Computed values

- bare Mo(110), Mo atom (bonded to 2 O and 2 Cl, and to 2 Mo of the surface) of intact adsorbed MoO2Cl2, coverage 0.89 per nm²: r2SCAN on r2SCAN+rVV10 geometries (remark: partly dissociated, with a bond stretched by over 18%; at best metastable, as a reacted form is lower) ground-state QTAIM charge of Mo 1.06 e, Bader atomic charge q(Mo) in the core-hole final state, hole charge counted 0.71 e, ΔN_Bader of the adsorbate (core-hole state minus ground state, overestimates charge transfer) 1.21